Calculated properties

With unimolecular rate theory on ωB97M(2)//PBE0-D3(BJ), we obtain for gaseous NH3 (p = 10 Pa, p(N2) = 100 Pa) (remark: the same calculation in ωB97M-V missed its lab check on main-group rates) a log10 of an upper bound on the total one-step unimolecular decomposition rate in s⁻¹ at 100 °C of -51.6, a log10 of an upper bound on the total one-step unimolecular decomposition rate in s⁻¹ at 200 °C of -38.4, a log10 of an upper bound on the total one-step unimolecular decomposition rate in s⁻¹ at 300 °C of -29.8 and a log10 of an upper bound on the total one-step unimolecular decomposition rate in s⁻¹ at 400 °C of -23.8.
Calculations on a Ti atom (bonded to 4 Cl, and to Ni of the surface) of intact adsorbed TiCl4 on clean (110) surface of NiAl (at a coverage of 1.08/nm²) with RPBE ΔSCF on r2SCAN+rVV10 geometries (remark: not checked against measurements; less sure for a transition metal in a compound) yield a ΔBE(Ti 2p3/2) vs. Ti bonded to 4 Cl in gas-phase TiCl4, after adding the work function Φ of the adsorbate-free surface of -4.97 eV.
With RPBE on r2SCAN geometries, we obtain for vacancy-assisted Cu migration in TaSi2 (tantalum disilicide) (#180) (occupying the Ta lattice site, associated with a missing Ta atom) (remark: the same calculation in r2SCAN missed its lab check; an upper bound) a Q at fixed vacancy concentration of 4.98 eV.
With optB88-vdW//rev-vdW-DF2, we obtain for the PtF6(a) + SiH3(a) → PtF5(a) + SiH3F(a) step at the silicon-terminated (011) plane of PtSi (indexed with b < a < c) (remark: this method puts whole depositions too far uphill) a ΔE_rxn (species adsorbed separately) of -1.17 eV.
Calculations on the Ta(Cd) defect in hexagonal cadmium sulfide with r2SCAN+rVV10 yield a Ta–S nearest-neighbour bond length for charge +1 of 2.41 Å and an off-centre displacement of the Ta atom at charge +1 of 0.04 Å.
With RPBE on rescaled rev-vdW-DF2 geometries, we obtain for substitutional As at the Co site 3.8 Å below the Co/Si-terminated CoSi2(110) surface (remark: the same calculation in rev-vdW-DF2 missed its lab check on pure metals) an incorporation energy of As in place of Co (As supplied by gaseous AsH3 minus 3/2 H2, removed atom added to the ferromagnetic Co crystal) of 1.97 eV.
Calculations on the Shockley partial with its Burgers vector at 90° to the dislocation line in CdTe (cadmium telluride) (#216) (Burgers vector 1/6⟨112⟩, line along ⟨110⟩, glide plane (111), core structure: glide set, unreconstructed, dipole array with cores 22 Å apart) with r²SCAN (remark: not checked against measurements; the cell has little or no gap, so it may not be converged) yield a dislocation core energy per unit length (core radius rc = b), average of the Cd and Te cores of 0.183 eV/Å and an average line energy of the Cd- and Te-terminated dislocation cores, sum of core, elastic strain and fault terms of 0.347 eV/Å.
With optB88-vdW//rev-vdW-DF2, we obtain for NH2NH adsorbed on Mo(110) precovered with 1.7 (Cp) per nm² (1.75 nm² cell) (remark: the same calculation in rev-vdW-DF2 missed its lab check on clean surfaces) a reaction energy of formation from gaseous NH3 and gaseous H2 of -0.16 eV.